Simulation summary

formula  system  functional  remark  result
InGaZnO4 in the amorphous phase  Ga atom (bonded to 5 O; 3.95 Å from the defect) at an O vacancy (charge 0; the missing O was bonded to 1 Ga and 2 Zn; nearest metals Zn at 1.8 Å, Zn at 2.4 Å, Ga at 3.5 Å, Zn at 3.6 Å and Zn at 3.6 Å)  r2SCAN  such values missed their lab check; a learned potential made the glass; it may ionize in a larger cell; includes a lasting rearrangement of the glass; the sign means little, as η is near 1  quadrupole coupling C_Q of ⁷¹Ga 14.2 MHz; field-gradient asymmetry η 0.94
a-InGaZnO (In:Ga:Zn = 2:1:1)  Ga atom (bonded to 5 O; to 4 O without the defect; 3.38 Å from the defect) at an O vacancy holding one H (charge -1; as H on metal; the missing O was bonded to 2 In and 2 Zn; nearest metals Zn at 1.5 Å, Zn at 2.1 Å, In at 2.5 Å, In at 2.5 Å and In at 2.9 Å)  HSE06 on r²SCAN geometries  such values missed their lab check; a learned potential made the glass; it may ionize in a larger cell; metals trap two of the electrons, and in HSE06 such forms are almost never as stable as charge +1; includes a lasting rearrangement of the glass; the sign means little, as η is near 1  quadrupole coupling C_Q of ⁷¹Ga -16.9 MHz
a-InGaZnO (In:Ga:Zn = 5:1:3)  Ga atom (bonded to 4 O; 2.22 Å from the defect) at interstitial H (charge -1; as H on metal; nearest metals In at 1.9 Å, In at 2.1 Å, Ga at 2.2 Å, Zn at 3.0 Å and Zn at 3.1 Å)  LAK on r²SCAN geometries  such values missed their lab check; a learned potential made the glass; usually not the lowest form at this charge  quadrupole coupling C_Q of ⁷¹Ga -13.2 MHz
a-InGaZnO (In:Ga:Zn = 2:3:1)  Ga atom (bonded to 5 O at 1.85 to 2.19 Å), defect-free, melt-quenched sample 2  r²SCAN with semicore states  such values missed their lab check; a learned potential made the glass  quadrupole coupling C_Q of ⁷¹Ga 8.2 MHz
a-InGaZnO (In:Ga:Zn = 2:2:1)  Ga atom (bonded to 4 O at 1.83 to 1.89 Å), defect-free, melt-quenched sample 1  r2SCAN  such values missed their lab check; a learned potential made the glass  quadrupole coupling C_Q of ⁷¹Ga -7.6 MHz; field-gradient asymmetry η 0.66
amorphous Ga2O3  Ga atom (bonded to 4 O; 3.04 Å from the defect) at an O vacancy holding one H (charge +1; as H on metal; the missing O was bonded to 3 Ga; nearest metals Ga at 1.8 Å, Ga at 2.0 Å, Ga at 2.9 Å, Ga at 3.0 Å and Ga at 3.4 Å)  r2SCAN  such values missed their lab check; a learned potential made the glass  quadrupole coupling C_Q of ⁷¹Ga -19.7 MHz; field-gradient asymmetry η 0.33
amorphous In-Ga oxide (In:Ga = 1:1)  Ga atom (bonded to 4 O at 1.83 to 1.90 Å) (the lower in coupling of 2 such), defect-free, quenched sample 3  r2SCAN  such values missed their lab check; a learned potential made the glass; the sign means little, as η is near 1  quadrupole coupling C_Q of ⁷¹Ga -14.5 MHz; field-gradient asymmetry η 0.94
non-crystalline In-Ga oxide of metal composition In:Ga = 2:1  Ga atom (bonded to 5 O; 3.67 Å from the defect) at an O vacancy holding two H (charge 0; as two H on metals; the missing O was bonded to 3 In and 1 Ga; nearest metals Ga at 1.9 Å, In at 2.2 Å, In at 2.3 Å, In at 2.5 Å and In at 3.4 Å)  LAK on r²SCAN geometries  such values missed their lab check; a learned potential made the glass  quadrupole coupling C_Q of ⁷¹Ga 24.1 MHz
a-InGaZnO (In:Ga:Zn = 1:3:2)  Ga atom (bonded to 4 O; to 5 O without the defect; 3.41 Å from the defect) at interstitial H (charge -1; as a hydroxyl; nearest metals Ga at 2.4 Å, Zn at 2.5 Å, In at 3.1 Å, Ga at 3.4 Å and Zn at 3.7 Å)  r2SCAN  such values missed their lab check; a learned potential made the glass; it may ionize in a larger cell; metals trap two of the electrons, and in HSE06 such forms are almost never as stable as charge +1  quadrupole coupling C_Q of ⁷¹Ga -20.1 MHz; field-gradient asymmetry η 0.17
a-InGaZnO (In:Ga:Zn = 3:1:1)  Ga atom (bonded to 4 O; 3.45 Å from the defect) at interstitial H (charge +1; as a hydroxyl; nearest metals In at 2.4 Å, In at 2.5 Å, In at 2.6 Å, Ga at 3.1 Å and In at 3.1 Å)  HSE06 on r²SCAN geometries  such values missed their lab check; a learned potential made the glass  quadrupole coupling C_Q of ⁷¹Ga -13.2 MHz
a-InGaZnO (In:Ga:Zn = 3:1:2)  Ga atom (bonded to 5 O; to 4 O without the defect; 3.38 Å from the defect) at interstitial H (charge -1; as H on metal; nearest metals Zn at 1.7 Å, In at 1.9 Å, Ga at 2.4 Å, Zn at 3.2 Å and In at 3.3 Å)  LAK on r²SCAN geometries  such values missed their lab check; a learned potential made the glass; usually not the lowest form at this charge  quadrupole coupling C_Q of ⁷¹Ga 15.2 MHz
a-InGaZnO (In:Ga:Zn = 4:1:1)  Ga atom (bonded to 5 O; 3.56 Å from the defect) at interstitial H (charge -1; as H on metal; nearest metals In at 1.8 Å, In at 2.5 Å, In at 2.9 Å, Zn at 3.3 Å and Zn at 3.5 Å)  r2SCAN  such values missed their lab check; a learned potential made the glass; usually not the lowest form at this charge; includes a lasting rearrangement of the glass  quadrupole coupling C_Q of ⁷¹Ga 14.6 MHz; field-gradient asymmetry η 0.63
a-InGaZnO (In:Ga:Zn = 1:4:1)  Ga atom (bonded to 4 O; 2.42 Å from the defect) at interstitial H (charge -1; as a hydroxyl; nearest metals Ga at 2.4 Å, Ga at 2.5 Å, In at 2.6 Å, Ga at 2.7 Å and In at 2.9 Å)  r2SCAN  such values missed their lab check; a learned potential made the glass; metals trap two of the electrons, and in HSE06 such forms are almost never as stable as charge +1; includes a lasting rearrangement of the glass  quadrupole coupling C_Q of ⁷¹Ga 11.3 MHz; field-gradient asymmetry η 0.46
amorphous In-Ga oxide (In:Ga = 1:5)  Ga atom (bonded to 4 O at 1.82 to 1.87 Å) (the lower in coupling of 2 such), defect-free, quenched sample 2  LAK on r²SCAN geometries  such values missed their lab check; a learned potential made the glass  quadrupole coupling C_Q of ⁷¹Ga 12.6 MHz
non-crystalline In-Ga oxide of metal composition In:Ga = 1:2  Ga atom (bonded to 5 O; 3.97 Å from the defect) at an O vacancy holding one H (charge -1; as H on metal; the missing O was bonded to 4 Ga; nearest metals Ga at 1.7 Å, Ga at 2.0 Å, Ga at 2.2 Å, Ga at 2.2 Å and Ga at 3.3 Å)  LAK on r²SCAN geometries  such values missed their lab check; a learned potential made the glass; it may ionize in a larger cell; metals trap two of the electrons, and in HSE06 such forms are almost never as stable as charge +1  quadrupole coupling C_Q of ⁷¹Ga -27.2 MHz
amorphous Ga-Zn oxide (Ga:Zn = 2:1)  Ga atom (bonded to 4 O at 1.82 to 1.87 Å) (the higher in coupling of 2 such), defect-free, quenched sample 1  r2SCAN  such values missed their lab check; a learned potential made the glass  quadrupole coupling C_Q of ⁷¹Ga 17.2 MHz; field-gradient asymmetry η 0.76
amorphous In-Ga-Zn oxide (In:Ga:Zn = 5:1:6)  Ga atom (neighbours O at 1.81, 1.87, 1.93 and 1.98 Å; H at 1.83 Å; nearest metal In at 3.01 Å; 1.83 Å from the defect) at an O vacancy holding one H (charge +1; as H on metal; the missing O was bonded to 1 In, 1 Ga and 2 Zn; nearest metals Ga at 1.8 Å, Zn at 2.0 Å, In at 2.1 Å, Zn at 2.7 Å and Zn at 3.0 Å)  r2SCAN  such values missed their lab check; a learned potential made the glass  quadrupole coupling C_Q of ⁷¹Ga 15.5 MHz; field-gradient asymmetry η 0.76
a-InGaZnO (In:Ga:Zn = 10:1:1)  Ga atom (bonded to 4 O; 3.11 Å from the defect) at an O vacancy holding one H (charge +1; as H on metal; the missing O was bonded to 4 In; nearest metals In at 2.0 Å, In at 2.3 Å, In at 2.6 Å, In at 2.7 Å and Ga at 3.4 Å)  LAK on r²SCAN geometries  such values missed their lab check; a learned potential made the glass; the sign means little, as η is near 1  quadrupole coupling C_Q of ⁷¹Ga -10.1 MHz
a-InGaZnO (In:Ga:Zn = 1:2:1)  Ga atom (bonded to 4 O; 2.65 Å from the defect) at interstitial H (charge -1; as H on metal; nearest metals Ga at 1.5 Å, Ga at 2.7 Å, In at 2.8 Å, Ga at 3.0 Å and Ga at 3.0 Å)  LAK on r²SCAN geometries  such values missed their lab check; a learned potential made the glass; usually not the lowest form at this charge; includes a lasting rearrangement of the glass; the sign means little, as η is near 1  quadrupole coupling C_Q of ⁷¹Ga -14.1 MHz
amorphous In-Ga oxide (In:Ga = 3:1)  Ga atom (bonded to 4 O; 3.47 Å from the defect) at interstitial H (charge -1; as a hydroxyl; nearest metals In at 2.6 Å, In at 2.6 Å, In at 2.7 Å, Ga at 2.8 Å and Ga at 2.9 Å)  HSE06 on r²SCAN geometries  such values missed their lab check; a learned potential made the glass; it may ionize in a larger cell; metals trap two of the electrons, and in HSE06 such forms are almost never as stable as charge +1  quadrupole coupling C_Q of ⁷¹Ga 20.3 MHz
a-InGaZnO (In:Ga:Zn = 4:2:3)  Ga atom (bonded to 4 O; 2.66 Å from the defect) at interstitial H (charge -1; as a hydroxyl; nearest metals Zn at 2.7 Å, Ga at 2.7 Å, Zn at 2.7 Å, In at 2.8 Å and In at 3.0 Å)  r2SCAN  such values missed their lab check; a learned potential made the glass; metals trap two of the electrons, and in HSE06 such forms are almost never as stable as charge +1; includes a lasting rearrangement of the glass; the sign means little, as η is near 1  quadrupole coupling C_Q of ⁷¹Ga 22.9 MHz; field-gradient asymmetry η 0.90
a-InGaZnO (In:Ga:Zn = 1:1:2)  Ga atom (bonded to 4 O; 3.72 Å from the defect) at an O vacancy holding one H (charge -1; as H on metal; the missing O was bonded to 1 In and 2 Zn; nearest metals Zn at 1.9 Å, Zn at 2.3 Å, Zn at 2.9 Å, In at 2.9 Å and Zn at 3.3 Å)  HSE06 on r²SCAN geometries  such values missed their lab check; a learned potential made the glass; it may ionize in a larger cell; metals trap two of the electrons, and in HSE06 such forms are almost never as stable as charge +1; includes a lasting rearrangement of the glass  quadrupole coupling C_Q of ⁷¹Ga 16.0 MHz
non-crystalline Ga-Zn oxide of metal composition Ga:Zn = 1:5  Ga atom (bonded to 4 O at 1.78 to 1.96 Å), defect-free, melt-quenched sample 1  LAK on r²SCAN geometries  such values missed their lab check; a learned potential made the glass  quadrupole coupling C_Q of ⁷¹Ga 28.5 MHz